Computed values

| Formula | Symmetry | measured | Theory | Remark | Energy of formation [eV per atom] |
|---|---|---|---|---|---|
| Cd3Sn3S4Se2 | C2/m | - | r2SCAN meta-GGA | - | -0.53 |
| trigonal magnesium indium vanadium chloride (MgInVCl6) | P312 | - | r2SCAN meta-GGA | - | -1.63 |
| tetragonal SrPdPb3 intermetallic | I4mm | - | HSE06 hybrid DFT | - | -0.48 |
| monoclinic indium gallium sulfide (In5Ga3S8) | Pm | - | GGA-PBEsol | - | -0.55 |
| triclinic C36H30Se6 | P-1 | - | r²SCAN+D3(BJ) | - | 0.04 |
| monoclinic Rh2Ni4In7Sn intermetallic | Pm | - | PET-OMat-S (machine-learned potential) | - | -0.10 |
| Pb4CaO5 | I4/m | - | MACE-MPA-0 (machine-learned potential) | - | -1.55 |
| Ga3BPAs2Sb | P1 | - | PET-OMAD-S (machine-learned potential) | - | -0.13 |
| trigonal Ti3MoAl2 intermetallic | P-3m1 | - | DFT-LDA | doubtful: it includes the strain energy of another functional's geometry | -0.38 |
| tetragonal Pd4Ag2AlZn intermetallic | P4/mmm | - | r²SCAN+SOC | - | -0.51 |
| orthorhombic diiron nitride | - | formation enthalpy -3.8 kJ/mol (orthorhombic, 298 K) | GGA-PBEsol | doubtful | -0.20 |
| tetragonal calcium vanadium oxide (Ca3V2O7) | I4/mmm | - | r²SCAN+rVV10 | doubtful: it includes the strain energy of another functional's geometry | -3.13 |
| MgNiN | P4/mmm | - | GGA-PBEsol | - | -0.46 |
| triclinic C18H12N2S2 | P-1 | - | HSE06+D3(BJ) | - | 0.02 |
| orthorhombic BaAg2GeSe2Te2 | Fmm2 | - | HSE06 hybrid DFT | - | -0.74 |
| monoclinic Ag3PTe2S2 | Pc | - | GGA-PBEsol | - | -0.05 |